DFT results

| crystal | space group | system | method | remark | result |
|---|---|---|---|---|---|
| RbNiC2N2Br | I4/mmm | neutral Ni vacancy (next to 4 N), 28-atom cell, from the pure elements | HSE06 | doubtful: it includes the strain energy of another functional's geometry | E$_{form}$ 5.47 eV |
| AuSrP | P6$_{3}$/mmc | - | r2SCAN | - | atomic volume 23.2 Å³ per atom |
| Fe2Ir3Zn | P4/mmm | - | PBEsol | - | C$_{13}$ 198.0 GPa; C$_{33}$ 359.9 GPa; C$_{44}$ 144.3 GPa; maximum spin magnetic moment on a single atom 1.760 Bohr magnetons; ν (Hill average) 0.283; isotropic aggregate V$_{P}$ 5.176 km/s |
| Pd12In3Sb | P4/mmm | neutral H interstitial, 32-atom cell, from the pure elements | PET-OMat-S (machine-learned potential) | - | E$_{form}$ -0.26 eV |
| Al$_{3}$Ru | P4$_{2}$/mnm | - | r2SCAN | - | enthalpy of formation -0.53 eV per atom |
| Al$_{2}$Se$_{3}$ | Cmc2$_{1}$ | - | optB88-vdW | - | conduction-band effective mass 0.20 m_0 |
| HgScCsF$_{6}$ | P312 | - | PBEsol | - | calculated maximum gap around the Fermi energy 3.417 eV; calculated energy gap between occupied and unoccupied states 3.417 eV |
| Al$_{3}$Pd$_{5}$ | P6$_{3}$/mcm | neutral aluminum interstitial, Al-rich environment, 32 atoms per supercell | MS2 | doubtful: it includes the strain energy of another functional's geometry | E$_{form}$ -1.34 eV |
| InCu$_{3}$P$_{2}$O$_{8}$ | C2/m | - | PBEsol | - | enthalpy of formation -1.50 eV per atom |
| Hf$_{5}$Si$_{4}$ | P6$_{3}$/mcm | arsenic-for-silicon substitution (8-fold site), 4.17% As doping | GAM | - | density of electronic states g(E) within roughly 0.4 eV on either side of the Fermi level 0.422 states/eV per atom |
| MoNbSi | P-62m | (10-10) slab, 17.9 Å thick film | r2SCAN+SOC | - | work function 4.33 eV |
| ordered CsLaS$_{0.5}$Se$_{1.5}$ | P3m1 | arsenic-for-selenium substitution (site 3 of 3), sublattice concentration 1/12 | HSE06 | - | calculated maximum gap around the Fermi energy 1.871 eV; calculated energy gap between occupied and unoccupied states 0.000 eV; total spin moment per cell 1 Bohr magnetons; maximum spin magnetic moment on a single atom 0.341 Bohr magnetons |
| Mg2SnGeN4 | Pc | - | r2SCAN | - | atomic volume 12.8 Å³ per atom |
| Nb$_{2}$TiSi$_{2}$ | P4/mbm | - | r2SCAN | - | cell parameter a 6.667 angstrom; unit-cell parameter c 3.494 angstrom |
| Ba2LaAu | P4mm | (110) surface, 5.5 Å film | WC | - | density of electronic states g(E) within roughly 0.2 eV on either side of the Fermi level 1.296 states/eV per atom |
| Sr3V2O8 | R-3m | Br substituting for O (2-fold site), 1 in 16 | AM05 | - | total spin moment per cell 1 Bohr magnetons; maximum spin magnetic moment on a single atom 0.832 Bohr magnetons |
| Cs3Al2GaBi3H3 | R3 | - | r2SCAN | doubtful | harmonic average of the effective mass of holes over crystal directions 0.095 m_0 |
| Ni$_{2}$PtZr$_{2}$ | P4/mbm | (100) slab, 10.3 Å thick film | vdW-DF3-opt1 | - | calculated band-gap energy 0.00 eV |
| ZnCo$_{2}$Rh$_{9}$ | P4/mmm | neutral vacant cobalt site, 48 atoms/cell | PBEsol | - | density of electronic states g(E) within roughly 0.4 eV on either side of the Fermi level 1.302 states/eV per atom; spin polarization near E$_{F}$ -3.87 %; total spin moment per cell 21.14 Bohr magnetons; maximum spin magnetic moment on a single atom 1.944 Bohr magnetons |
| L12 Cu$_{3}$Pt | - | gold-for-platinum substitution, sublattice concentration 1/8 | HSE12s | - | density of electronic states g(E) within roughly 0.4 eV on either side of the Fermi level 0.199 states/eV per atom |
| ordered Ta$_{7}$W$_{0.5}$Mo$_{0.5}$ | P4/mmm | - | r2SCAN+SOC | - | density of electronic states g(E) within roughly 0.4 eV on either side of the Fermi level 1.183 states/eV per atom |
| Au$_{7}$Ca | Fm-3m | neutral vacant calcium site, 32 atoms/cell | HISS | - | density of electronic states g(E) within roughly 0.4 eV on either side of the Fermi level 0.286 states/eV per atom |
| Sn$_{2}$CdPbSe$_{4}$ | Pm | neutral tin interstitial, 32 atoms/cell | r2SCAN+rVV10 | doubtful: the cells may differ in a second way, such as a distortion that only some of them made, so their differences needn't come from the stated change | calculated energy gap between occupied and unoccupied states 0.199 eV |
| Sc$_{3}$C | R-3m | (11-20) slab, 4.9 Å thick film | r2SCAN+rVV10 | - | density of electronic states g(E) within roughly 0.2 eV on either side of the Fermi level 1.216 states/eV per atom |
| FeSeS | P21/c | Sb substituting for S, 1 in 8 | r2SCAN | - | total spin moment per cell 1 Bohr magnetons; maximum spin magnetic moment on a single atom 0.548 Bohr magnetons |
| IrCa$_{2}$B | R3m | aluminum-for-boron substitution, sublattice concentration 1/13 | HSE06 | - | density of electronic states g(E) within roughly 0.4 eV on either side of the Fermi level 0.433 states/eV per atom |
| YbB$_{6}$ | Pm-3m | - | N12 | doubtful: it includes the strain energy of another functional's geometry | enthalpy of formation -0.40 eV per atom |
| V$_{2}$Mg$_{2}$O$_{7}$ | C2/m | neutral vacant oxygen site (4-fold site), 33 atoms/cell | HSE06 | - | calculated maximum gap around the Fermi energy 2.409 eV; calculated energy gap between occupied and unoccupied states 2.409 eV; total spin moment per cell 2 Bohr magnetons; maximum spin magnetic moment on a single atom 0.761 Bohr magnetons |
| Mg5RhCu4 | P4/mmm | Li substituting for Mg (site 2 of 3), 1 in 20 | PBEsol | - | substitutional energy 0.27 eV |
| Sn$_{3}$S$_{4}$Se$_{2}$ | C2/m | isolated sheet, 2-layer-thick film | HSE06@PBE | - | calculated direct band gap 1.638 eV |
| ordered Cs$_{0.5}$K$_{0.5}$C | Pnma | (010) slab, 11.7 Å thick film | optB86b-vdW | - | E$_{vac}$ − E$_{CBM}$ 1.46 eV |
| SrBaNaO$_{6}$I | F-43m | - | HSEsol | - | calculated band-gap energy 4.75 eV |